La2TiIr3P4 (P-4m2) was studied in r2SCAN, where its states at Fermi level with spin-orbit coupling equals 0.26 per eV per atom and its cohesive energy with spin-orbit coupling equals 5.71 eV/atom.
Within r2SCAN, Mg2Zn2Sn (Cmmm, orthorhombic) is found to have a states at Fermi level with spin-orbit coupling of 0.32 per eV per atom.
Ca2RhSn2 (C2/m) was studied in r2SCAN, where its states at Fermi level with spin-orbit coupling equals 0.59 per eV per atom.
Y5PtIn4 (P4/mmm) was studied in r2SCAN, where its states at Fermi level with spin-orbit coupling equals 0.53 per eV per atom.